r²SCAN run on Cu2CdGeTeS3 [Cm, monoclinic] finished: one-dimensional rms displacement of Cu atoms at 298 K = 0.132 Å, one-dimensional rms displacement of Cd atoms at 298 K = 0.125 Å, one-dimensional rms displacement of Ge atoms at 298 K = 0.091 Å, one-dimensional rms displacement of Te atoms at 298 K = 0.102 Å, one-dimensional rms displacement of S atoms at 298 K = 0.100 Å